Compound, Space group, Theory, Result
Cu₄P₃Se₄, No. 2, DFT (r2SCAN), m*_DOS (electrons) 1.1 m0; N_c at room temperature 3e+19 cm^-3; ΔE to next CB 0.27 eV; hole effective mass m_p* 1.2 m0; hole DOS effective mass 2.4 m0; valence band effective density of states N_v at room temperature 9.3e+19 cm^-3
C₁₃H₁₄BrNO, No. 4, r2SCAN+rVV10, m*_DOS (electrons) 6.1 m0; N_c at room temperature 3.8e+20 cm^-3; ΔE to next CB 0.00 eV; hole effective mass m_p* 2.9 m0; hole DOS effective mass 4.7 m0; valence band effective density of states N_v at room temperature 2.6e+20 cm^-3
Cr₂F₇Rb, No. 10, r2SCAN+U, m*_DOS (electrons) 4.8 m0; N_c at room temperature 2.7e+20 cm^-3; energy of the next same-spin conduction band above the lowest conduction band 0.13 eV; hole effective mass m_p* 49 m0; hole DOS effective mass 34 m0; valence band effective density of states N_v at room temperature 4.9e+21 cm^-3
Fe₂I₈KRb, No. 12, r2SCAN+U+rVV10, m*_DOS (electrons) 13 m0; N_c at room temperature 1.1e+21 cm^-3; energy of the next same-spin conduction band above the lowest conduction band 0.00 eV; hole effective mass m_p* 2.5 m0; hole DOS effective mass 3.0 m0; valence band effective density of states N_v at room temperature 1.3e+20 cm^-3